{"compound": "LiYHf2O6", "space_group": "P4/mmm", "method": "MACE-MPA-0 (machine-learned potential)", "elastic constant C44 [GPa]": 41.52, "Poisson's ratio (Hill average)": 0.323, "longitudinal speed of sound in a polycrystal [km/s]": 6.157, "transverse speed of sound in a polycrystal [km/s]": 3.147, "elastic Debye temperature [K]": 441.4}
{"compound": "LaPrCF", "space_group": "R3m, #160", "method": "SevenNet-l3i5 (machine-learned potential)", "elastic constant C44 [GPa]": 10.47}